Simulation summary

diamond cubic Si [Fd-3m], Ge on Si's site next to Se on Si's site, charge +1, spin 1/2, about C3v symmetry, nucleus: Si with 4 Si at 2.35 to 2.36 Å, 7.93 Å from the atom with the most spin, mean of 3 alike by DFT-HSE06 (remark: probably depends on the cell's size; the isotropic part lacks core polarization) → ²⁹Si Fermi contact term -10.2 MHz, ²⁹Si anisotropic hyperfine parameter b (with A∥ = a + 2b) -0.56 MHz